Within RPBE + dilute-defect thermodynamics with r2SCAN vibrations, a Ta antisite on the Al site (Ta_{Al}) in tetragonal Al3Ta [I4/mmm, no. 139] (Wyckoff multiplicity 2, site symmetry 4/mmm, D0_22 structure) (remark: not checked against measurements) is found to have a base-10 logarithm of the equilibrium number of defects per lattice site at 400 °C in the stoichiometric compound of -8.3, a log10 ceq (per lattice site) at 400 °C, Al-rich by 0.2 at.% of -15.7 and a log10 ceq (per lattice site) at 400 °C, Ta-rich by 0.2 at.% of -2.7.